DFT results

Crystal; Symmetry; System; Theory; Result
Ca2Cu2Ga; Immm; (101) surface, ending in half a plane of Cu over Ca; r2SCAN; outward relaxation of surface Cu atoms relative to the slab center -0.23 Å
double perovskite lanthanum magnesium titanate; -; (010) slab, terminated by 2 O over La; r2SCAN; outward relaxation of surface O atoms relative to the slab center -0.25 Å
LuAP perovskite; -; (100) slab, terminated by 2 O over Lu; r2SCAN; outward relaxation of surface O atoms relative to the slab center -0.18 Å
Bi2TiO5; Cmc21; (110) surface, ending in Bi over O; r2SCAN; outward relaxation of surface Bi atoms relative to the slab center -0.09 Å
Heusler Pd2ZrIn; -; (100) slab, terminated by half a plane of Pd over ZrIn; r2SCAN; outward relaxation of surface Pd atoms relative to the slab center -0.23 Å
Tm2MgSe4; Fd-3m; (110) surface, ending in half a plane of Tm over Se; r²SCAN+rVV10; outward relaxation of surface Tm atoms relative to the slab center -0.29 Å
Bi2Te3-type indium(III) telluride; No. 166; (11-26) slab, terminated by Te over In and Te; r²SCAN+rVV10; outward relaxation of surface Te atoms relative to the slab center 0.37 Å
yttrium hexacyanocobaltate; No. 194; (11-20) slab, terminated by 2 C over 2 N and YCoC2N2; r2SCAN; outward relaxation of surface C atoms relative to the slab center -1.10 Å
sodium cyanide phase III; -; (111) slab, terminated by C over Na; r2SCAN; outward relaxation of surface C atoms relative to the slab center -0.13 Å
Ir3Si; No. 140; (110) slab, terminated by half a plane of Ir over Ir; r2SCAN; outward relaxation of surface Ir atoms relative to the slab center -0.33 Å
Ti5CuSb2; No. 140; (100) slab, terminated by Ti over Sb; r2SCAN; outward relaxation of surface Ti atoms relative to the slab center -0.40 Å
Ni3Pd2; No. 166; (10-11) slab, terminated by Ni over Pd, Ni and Pd; r2SCAN; outward relaxation of surface Ni atoms relative to the slab center -0.48 Å
Fe2Co3Ge; No. 164; (0001) slab, terminated by half a plane of Ge over Co; r2SCAN; outward relaxation of surface Ge atoms relative to the slab center -0.14 Å
Mn3GeC; No. 221; (111) slab, terminated by half a plane of C over Mn3Ge; r2SCAN; outward relaxation of surface C atoms relative to the slab center -0.23 Å
In2Te2Se; No. 9; (010) slab, terminated by TeSe over In; r²SCAN+rVV10; "outward relaxation of surface Se atoms relative to the slab center -0.07 Å; outward relaxation of surface Te atoms relative to the slab center 0.21 Å"
Cu2C5NH4SCl; No. 7; (010) slab, terminated by Cl over Cu and Cu; r2SCAN; outward relaxation of surface Cl atoms relative to the slab center 0.28 Å
AuGa5Te8; No. 5; (100) slab, terminated by half a plane of Te over Ga; r²SCAN+rVV10; outward relaxation of surface Te atoms relative to the slab center -0.03 Å
TiRu4Al3; No. 139; (100) slab, terminated by TiRu4Al3 over TiRu4Al3; r2SCAN; "outward relaxation of surface Al atoms relative to the slab center -0.03 Å; outward relaxation of surface Ru atoms relative to the slab center -0.03 Å; outward relaxation of surface Ti atoms relative to the slab center -0.11 Å"
Mg2Cu; Fddd; (011) surface, ending in Mg over Cu; r2SCAN; outward relaxation of surface Mg atoms relative to the slab center -0.02 Å
Y3In5; No. 63; (111) slab, terminated by In over In and Y; r2SCAN; outward relaxation of surface In atoms relative to the slab center -0.08 Å
orthorhombic Ca2Si; Pnma; (101) surface, ending in CaSi over Ca; r2SCAN; "outward relaxation of surface Ca atoms relative to the slab center 0.14 Å; outward relaxation of surface Si atoms relative to the slab center -0.25 Å"
Ti3Rh2Pt; Cmmm; (131) surface, ending in Ti3Rh2Pt over Ti3Rh2Pt; r2SCAN; "outward relaxation of surface Ti atoms relative to the slab center 0.04 Å; outward relaxation of surface Rh atoms relative to the slab center -0.22 Å; outward relaxation of surface Pt atoms relative to the slab center -0.15 Å"
Ca3Cu2O5; No. 71; (110) slab, terminated by half a plane of O over Ca3Cu2O3; r2SCAN; outward relaxation of surface O atoms relative to the slab center -0.28 Å
LaScGe; I4/mmm; (103) surface, ending in half a plane of Sc over Ge; r2SCAN; outward relaxation of surface Sc atoms relative to the slab center -0.12 Å
dicalcium silicate; No. 14; (001) slab, terminated by O over 2 Ca; r2SCAN; outward relaxation of surface O atoms relative to the slab center 0.02 Å
HfMn2; No. 194; (10-11) slab, terminated by half a plane of Mn over 2 Mn; r2SCAN; outward relaxation of surface Mn atoms relative to the slab center -0.14 Å
Pt2SnSe6; No. 12; (20-1) slab, terminated by Se over 2 Se; r²SCAN+rVV10; outward relaxation of surface Se atoms relative to the slab center 0.01 Å
Ba2LaMoO6; No. 12; (31-1) slab, terminated by O over O and O; r²SCAN+U; outward relaxation of surface O atoms relative to the slab center -0.43 Å
Cu5Sn2S7; No. 5; (001) slab, terminated by half a plane of Cu over S; r2SCAN; outward relaxation of surface Cu atoms relative to the slab center -0.89 Å
Sr2CaReO6; No. 14; (010) slab, terminated by O over O and Sr; r2SCAN; outward relaxation of surface O atoms relative to the slab center -0.32 Å
Ti4AlBi2; No. 140; (110) slab, terminated by half a plane of Bi over 2 Ti; r2SCAN; outward relaxation of surface Bi atoms relative to the slab center 0.00 Å
rutile TaO2; P42/mnm; (100) surface, ending in O over Ta; r2SCAN; outward relaxation of surface O atoms relative to the slab center 0.07 Å